Q: What does DD-PBE0 on HSE06 geometries give for a substitutional vanadium atom in diamond cubic silicon (charge -1, spin 1, about Td symmetry, nucleus: Si with 4 Si at 2.34 to 2.36 Å, 3.88 Å from the atom with the most spin, mean of 12 alike) (remark: the isotropic part lacks core polarization)?
A: The ²⁹Si a_iso is -12.9 MHz and the ²⁹Si anisotropic hyperfine parameter b (with A∥ = a + 2b) is -0.38 MHz.